Calculated properties

Mo$_{2}$Ta (Fd$\bar{3}$m, No. 227) / PET-OMat-S (machine-learned potential) / bulk modulus 220 GPa